Calculated properties

Formula; Symmetry; Functional; Result
Al3La2Ni4; #64; DFT (r2SCAN); "Al 3p orbital occupancy per atom 2.2; barycentre of the filled part of the Al 3p band referenced to the Fermi energy -2.91 eV"
C26H36MnN2O14; P-1; r²SCAN+rVV10; "C 2p orbital occupancy per atom 2.6; centre of gravity of the occupied C 2p states with respect to the top of the valence band -6.05 eV; O 2p orbital occupancy per atom 4.8; centre of gravity of the occupied O 2p states with respect to the top of the valence band -5.43 eV"
La5PdZn4; #123; DFT (r2SCAN); "La 5d orbital occupancy per atom 2.5; barycentre of the filled part of the La 5d band referenced to the Fermi energy -1.66 eV; La 4f orbital occupancy per atom 0.2; barycentre of the filled part of the La 4f band referenced to the Fermi energy -1.17 eV; Pd 4d orbital occupancy per atom 9.2; barycentre of the filled part of the Pd 4d band referenced to the Fermi energy -3.16 eV"
C10H8Au2Br6N2; #15; r²SCAN+rVV10; "N 2p orbital occupancy per atom 3.4; centre of gravity of the occupied N 2p states with respect to the top of the valence band -5.49 eV; H 1s orbital occupancy per atom 0.7; centre of gravity of the occupied H 1s states with respect to the top of the valence band -5.96 eV; Au 5d orbital occupancy per atom 9.1; centre of gravity of the occupied Au 5d states with respect to the top of the valence band -3.94 eV"